| Crystal | Symmetry | Case | Theory | Remark | Result | expt. |
|---|---|---|---|---|---|---|
| GeO$_6$TeZn | P312 | at a temperature of 300 K | r²SCAN | - | lattice thermal conductivity κ$_L$ 7.8 W m-1 K-1; κ$_L$ (isotopically pure) 7.9 W m-1 K-1; κ$_L$ at 100 nm grain size 5.5 W m-1 K-1; lattice thermal diffusivity (D$_{lat}$) 2.8 mm²/s; volumetric heat capacity at constant volume 2.75 MJ/(m³ K); heat-capacity-weighted anharmonic phonon linewidth as a percentage of frequency 1.6 | - |
| Ag$_2$CoF$_7$Sc | Imma | - | HSE06 | - | optical dielectric constant 2.46; RI 1.57; birefringence 0.021; reflectance R (hν < E$_g$) 0.049; electronic polarizability volume 12.0 Å³ per formula unit | - |
| CrS$_8$W$_3$ | P$\bar{6}$m2 | at a temperature of 300 K | r2SCAN+rVV10 | - | median speed of heat-carrying phonons along the lowest-κ direction 1.3 km/s; median relaxation time of heat-carrying phonons along the lowest-κ direction 96 ps | - |
| GeHgS | P3m1 | - | r2SCAN with spin–orbit coupling | The undoped crystal's own electrons and holes change the coefficient by 10 μV/K or more up to 10¹⁸ per cm³ at 600 K and up to 10¹⁹ at 900 K, and the second set's often at heavier doping and lower temperature too. Those values hang on the gap, and on giving electrons and holes the same relaxation time. r2SCAN usually makes a gap too narrow. HSE06 gives these bands a gap of 0.94 eV | undoped Seebeck coefficient at 600 K in the density-of-states scattering model -574 μV/K; undoped Seebeck coefficient at 900 K in the density-of-states scattering model -395 μV/K | - |
| AgCd$_2$GaS$_4$ | I$\bar{4}$2m | - | r²SCAN | without LO-TO splitting | highest Γ-point phonon frequency 338 cm-1 | - |
| F$_6$FeNb | P$\bar{1}$ | - | r2SCAN+U and HSE06 | - | frequency of the strongest IR mode 534 cm-1; intensity of the strongest infrared line 813 km/mol; total IR intensity 2945 km/mol; wavenumber of the highest-lying longitudinal polar phonon 670 cm-1 | - |
| AlC$_3$Ta$_4$ MAX phase | - | - | r²SCAN | - | pressure coefficient of the highest-frequency mode 3.1 cm-1/GPa; Grüneisen constant of the highest-frequency vibration 1.13; minimum mode Grüneisen parameter γ$_{min}$ (ω ≥ 50 cm-1) 0.89; incompressibility 247 GPa | bulk modulus = 261 GPa (high-pressure X-ray diffraction) |
| LuO$_3$Sc | P6$_3$cm | at a temperature of 600 K | r²SCAN | - | phonon thermal conductivity along the a axis 5.0 W m-1 K-1; lattice contribution to the b-axis thermal conductivity 5.0 W m-1 K-1; phonon thermal conductivity parallel to c 4.3 W m-1 K-1 | - |
| BaGaAlO4 | C2 | - | r²SCAN | signs depend on the cell's orientation | r63 Pockels coefficient 0.22 pm/V; r12 Pockels coefficient -0.16 pm/V | - |
| MgZn2-type LuRe$_2$ | - | - | r²SCAN | - | pressure coefficient of the highest-frequency mode 2.6 cm-1/GPa; Grüneisen constant of the highest-frequency vibration 2.57; minimum mode Grüneisen parameter γ$_{min}$ (ω ≥ 50 cm-1) 0.1; incompressibility 228 GPa | - |
| BaZnPF | P4/nmm | - | HSE06 with spin–orbit coupling | - | undoped Seebeck coefficient at 600 K in the density-of-states scattering model -963 μV/K; undoped Seebeck coefficient at 900 K in the density-of-states scattering model -653 μV/K | - |
| O$_3$SrTi | P4mm | hole carriers | HSE06 with spin–orbit coupling | - | S (600 K, doping 1e+18 cm⁻³) 786 μV/K; S (600 K, doping 1e+19 cm⁻³) 588 μV/K; S (600 K, doping 1e+20 cm⁻³) 391 μV/K; S (600 K, doping 1e+21 cm⁻³) 204 μV/K | - |